Simulation summary

Calculations on HfVGaN (P3̄m1) with r2SCAN meta-GGA yield an electronic DOS in a window of about ±0.4 eV centered on the Fermi energy of 0.490 states/eV per atom.

With r2SCAN meta-GGA, we obtain for Ta substituting for Ti (site 2 of 3) in Ti5In6 (C2/m) (1 in 15) an electronic DOS in a window of about ±0.4 eV centered on the Fermi energy of 0.733 states/eV per atom.

Calculations on YRuPdSi₂ (I4̄m2) with TM yield an electronic DOS in a window of about ±0.4 eV centered on the Fermi energy of 0.442 states/eV per atom.

With HSE06 hybrid DFT, we obtain for Ru₃Rh (P6̄m2) an electronic DOS in a window of about ±0.4 eV centered on the Fermi energy of 0.691 states/eV per atom, a G_H of 192.6 GPa, a Hill Young's modulus E_H of 487.9 GPa, a c11 of 617.6 GPa, a c12 of 212.5 GPa and a c13 of 197.9 GPa.

Calculations on Zr substituting for La in La3HfBi5 (P63/mcm) (1 in 12) with HISS (remark: doubtful) yield an electronic DOS in a window of about ±0.4 eV centered on the Fermi energy of 0.235 states/eV per atom.

With r²SCAN+SOC, we obtain for a neutral Pt vacancy (site 4 of 5) in WRhPt₁₄ (P4/mmm) (supercell size: 32 atoms) an electronic DOS in a window of about ±0.4 eV centered on the Fermi energy of 1.054 states/eV per atom.

Calculations on Sc substituting for Ca (next to 4 Ag and 4 Zn) in Ca3Ag2Zn (P4/mmm) (1 in 12) with r²SCAN+D3(BJ)-ATM yield an electronic DOS in a window of about ±0.4 eV centered on the Fermi energy of 0.640 states/eV per atom.

With r²SCAN+D3(BJ), we obtain for a neutral Rh vacancy in RhSi2 (Cmce) (48-atom cell) an electronic DOS in a window of about ±0.4 eV centered on the Fermi energy of 0.289 states/eV per atom.